Computed values

Within GGA-PBEsol, the (110) surface of MoIr2Al [P4/mmm] (6.0 Å film) is found to have a surface energy σ of 3.1 J m⁻². The (010) face of LuMoO4Cl [P-1] (film 11.9 angstroms in thickness) was studied in GGA-PBEsol, where its IP equals 8.0 eV. ZnWN2 [P63/mmc] was studied in HSE, where its computed VBM–CBM gap equals 1.0 eV. The (100) face of Ti2Te3 [C2/m] (film 6.0 angstroms in thickness) was studied in HSE, where its computed VBM–CBM gap equals 0.4 eV. Within GGA-PBEsol, P substituting for Cu in delafossite LaCuO2 [R-3m] (1 in 8) is found to have a substitution energy E_sub of -0.7 eV. The (100) face of La2Pd2Sn [P4/mbm] (film 11.7 angstroms in thickness) was studied in HSE, where its WF equals 2.5 eV. Within optB88-vdW, the neutral C self-interstitial (C_i) in Hf3NbAl2C2 [P3m1] (32 atoms per supercell) is found to have a mean density of states in a window of roughly ±0.4 eV centred on EF of 0.372 states/eV per atom. FeTi2Si2 [P4/mbm] was studied in MACE-MPA-0 (machine-learned potential), where its single-crystal elastic constant C11 equals 163.8 GPa, its single-crystal elastic constant C12 equals 192.6 GPa, its single-crystal elastic constant C13 equals 129.5 GPa, its single-crystal elastic constant C33 equals 228.3 GPa and its single-crystal elastic constant C44 equals 112.5 GPa. Within r²SCAN, a Se-for-As substitution (Se_As) (site 1 of 3) in In6NP2As3 [P1] (substitution level 1/12) (remark: doubtful) is found to have a substitution energy E_sub of -0.8 eV. An Ag-for-Ru substitution (Ag_Ru) in Ta6VRu [I4/mmm] (substitution level 1/4) was studied in GGA-PBEsol, where its mean density of states in a window of roughly ±0.4 eV centred on EF equals 0.945 states/eV per atom. The (11-20) face of Li6NCl3 [P-3m1] (film 3.6 angstroms in thickness) was studied in HSE12, where its computed minimum direct band gap equals 2.544 eV. Within GGA-PBEsol, the (11-20) surface of Ni3N [P6322] (4.5 Å film) is found to have a surface energy σ of 2.1 J m⁻². The (10-11) face of CoPt2Cu2 [R-3m] (film 9.2 angstroms in thickness) was studied in LDA, where its WF equals 5.1 eV. The (11-20) face of YScSe2 [R3m] (film 9.6 angstroms in thickness) was studied in BEEF-vdW, where its mean density of states in a window of roughly ±0.2 eV centred on EF equals 0.633 states/eV per atom. A neutral Cu vacancy defect (Vac_Cu) in CuIrGeS4 [Imma] (28-atom supercell, referenced to the pure elements) was studied in r2SCAN+D3(BJ)-ATM, where its defect formation enthalpy ΔHf equals 1.3 eV. Within r²SCAN, LaNiSi2 [R-3m] is found to have a mean density of states in a window of roughly ±0.2 eV centred on EF of 0.371 states/eV per atom and an avg. Fermi velocity vF of 5.559 10⁵ m/s. A Si-for-Ge substitution (Si_Ge) (site 1 of 3) in Ti3Nb3Ge4 [C2] (substitution level 1/12) was studied in r²SCAN, where its length of lattice vector a equals 9.590 Å, its unit-cell parameter b equals 9.654 Å, its unit-cell parameter c equals 3.507 Å, its mean dopant-site bond length (CN = 9) equals 2.624 Å and its per-atom volume change ΔV/V0 equals -0.412 %. Within r²SCAN, a Cl-for-S substitution (Cl_S) (site 1 of 4) in W3SnS4Se4 [Pm] (substitution level 1/8) is found to have a mean density of states in a window of roughly ±0.4 eV centred on EF of 0.239 states/eV per atom. The (010) face of Hf5C4N [Immm] (film 6.9 angstroms in thickness) was studied in optPBE-vdW, where its mean density of states in a window of roughly ±0.2 eV centred on EF equals 0.171 states/eV per atom. Within r²SCAN, Mg2Zn4Se5Te [Cm] is found to have a mean bond length at the Se site for 4-fold coordination of 2.511 Å. The (100) face of Sr2Ni3 [Immm] (film 4.2 angstroms in thickness) was studied in BLYP, where its surface energy σ equals 0.9 J m⁻². The (11-20) face of CsClF6 [R-3m] (film 5.7 angstroms in thickness) was studied in PBEsol+D3, where its EA equals 4.2 eV. Within HSE06+D3(BJ), a nanosheet of Na2UI6 [R-3] (1-layer slab) is found to have an EA of 4.6 eV. Within vdW-DF3-opt2, the neutral Te self-interstitial (Te_i) in Hg2Zn5Te7 [I-4m2] (28-atom supercell, referenced to the pure elements) (remark: doubtful: it includes the strain energy of another functional's geometry) is found to have a defect formation enthalpy ΔHf of 1.3 eV. Within LDA, the (110) face of VMn2Co [Fm-3m] (film 6.0 angstroms in thickness) (remark: doubtful) is found to have a magnetic moment per atom of 1.3 Bohr magnetons per atom. Within r²SCAN, Ga substituting for Al (site 1 of 2) in TiNbAl2 [I-4m2] (1 in 18) is found to have a length of lattice vector a of 3.867 Å, a unit-cell parameter c of 8.788 Å, a mean dopant-site bond length (CN = 12) of 2.862 Å and a per-atom volume change ΔV/V0 of -0.132 %. The (10-10) face of In2AlPAs2 [P-3m1] (film 6.7 angstroms in thickness) was studied in r2SCAN+SOC (remark: doubtful: it includes the strain energy of another functional's geometry), where its surface energy σ equals 0.4 J m⁻². MgFe4Sn6 [I-42m] was studied in HISS, where its mean density of states in a window of roughly ±0.4 eV centred on EF equals 0.294 states/eV per atom, its spin polarisation in the vicinity of the Fermi level equals 8.96 % and its maximum local spin moment equals 2.816 μB. Within r²SCAN, Ir3Co4 [R-3m] is found to have a magnetic moment per atom of 1.2 Bohr magnetons per atom. The (100) face of HfFeNiSi2 [I-4m2] (film 5.5 angstroms in thickness) was studied in HSE, where its magnetic moment per atom equals 0.5 Bohr magnetons per atom. Within r²SCAN, SrPtZn [P63/mmc] (remark: doubtful) is found to have a mean density of states in a window of roughly ±0.4 eV centred on EF of 0.336 states/eV per atom. Hf2VTe6 [C2/m] was studied in rVV10, where its magnetic moment per atom equals 0.2 Bohr magnetons per atom.